Calculated properties

compound	space group	case	functional	work function φ [eV]
monoclinic Ni$_5$Ge$_3$(001) surface	C2/c	outermost layer Ge, subsurface Ni	DFT (r2SCAN)	4.83
tetragonal FeNb$_4$Ta$_5$(001) surface	P4/mmm	outermost layer Nb, subsurface Ta, Nb, Ta, Nb, Ta and Fe	DFT (r2SCAN)	3.72
hexagonal ZnYGe(0001) surface	P6$_3$/mmc	outermost layer a half-occupied layer of Y, subsurface Ge	DFT (r2SCAN)	2.27
orthorhombic Rh$_3$YSi$_2$(110) surface	Imma	outermost layer Si, subsurface Rh	DFT (r2SCAN)	4.83